Simulation summary

Compound; System; Method; Remark; Thermochemical onset at 0 K [eV]
gas-phase ion-pair formation e⁻ + Al(NMe2)2 → Al(NMe2)⁺ + NMe2⁻ + e⁻; -; ωB97M-V//ωB97X-D3(BJ); "not checked against measurements; unsure, as CCSD(T) disagrees"; 9.04
gas-phase dissociative ionization e⁻ + ZrCl2(NEt2) → ZrCl2 + NEt2⁺ (rearranged) + 2 e⁻; -; B2GP-PLYP-D3(BJ)//ωB97X-D3(BJ); not checked against measurements; 9.30
gas-phase electron-impact dissociative ionization e + C2H5Br → C2H5⁺ + Br + 2e; parent molecule: bromoethane; PBE0-D3(BJ)//ωB97X-D3(BJ); -; 11.09
gas-phase dissociative electron attachment e⁻ + BMe2(iPr) → BMe2⁻ + iPr; -; r²SCAN-D4//ωB97X-D3(BJ); not checked against measurements; 3.83
gas-phase dissociative electron attachment e⁻ + Ir(MeCp)(cod) → Ir(MeCp)⁻ + cod; cod: 1,5-cyclooctadiene; ωB97M-V//ωB97X-D3(BJ); not checked against measurements; 4.14
the gas-phase dissociative ionization e⁻ + SnCl2(py) → SnCl(py)⁺ + Cl + 2 e⁻; py: pyridine; B2GP-PLYP-D3(BJ)//ωB97X-D3(BJ); not checked against measurements; 9.76
dissociative ionization of gaseous SOI2 into SI2 + O⁺ + 2 e⁻ by electron impact; -; ωB97M-V//ωB97X-D3(BJ); not checked against measurements; 17.54
reaction RuH2(g) + e⁻ → RuH⁻(g) + H(g); -; B2GP-PLYP-D3(BJ)//ωB97X-D3(BJ); not checked against measurements; 2.01
gas-phase dissociative ionization e⁻ + InMeEt → InEt + CH3⁺ + 2 e⁻; -; B2GP-PLYP-D3(BJ)//ωB97X-D3(BJ); not checked against measurements; 10.83
gas-phase dissociative electron attachment e⁻ + n-C3F7OCF=CF2 → CF3CF2CFOCFCF2 + F⁻; parent molecule: perfluoro(propyl vinyl ether); r²SCAN-D4//ωB97X-D3(BJ); not checked against measurements; 1.73
gas-phase dissociative ionization e⁻ + AuCl(PMe3) → AuCl⁺ + PMe3 + 2 e⁻; -; ωB97M-V//ωB97X-D3(BJ); not checked against measurements; 13.26
gas-phase dissociative electron attachment e⁻ + AlMe(OtBu) → Al(OtBu) + CH3⁻; -; B2GP-PLYP-D3(BJ)//ωB97X-D3(BJ); not checked against measurements; 1.38
gas-phase ion-pair formation e⁻ + TiCl3(NHtBu) → TiCl3⁻ + NHtBu⁺ (rearranged) + e⁻; -; B2GP-PLYP-D3(BJ)//ωB97X-D3(BJ); not checked against measurements; 6.53
dipolar dissociation (DD) channel e⁻ + GaHCl2 → Cl⁻ + [GaHCl]⁺ + e⁻ (gas phase); -; CCSD(T)//ωB97X-D3(BJ); not checked against measurements; 8.36
gas-phase ion-pair formation e⁻ + Te(vinyl)Cl → TeCl⁻ + C2H3⁺ + e⁻; -; ωB97M-V//ωB97X-D3(BJ); not checked against measurements; 8.73
gas-phase electron-impact dissociative ionization e + SnF3Cl → SnF3⁺ + Cl + 2e; -; B2GP-PLYP-D3(BJ)//ωB97X-D3(BJ); not checked against measurements; 13.67